According to HSE06, Re3N [No. 187] has a volume per atom of 12 A^3/atom.
According to rev-vdW-DF2, YSc2Pd3 [No. 123] has a near-Fermi-level density of states (DOS, window half-width ≈ 0.2 eV) of 0.663 states/eV per atom.
At the LDA level, SrCuBi [P63/mmc] shows a volume per atom of 26 A^3/atom.
At the r2SCAN level, ZrNbV2N4 [No. 25] shows a volume per atom of 10 A^3/atom.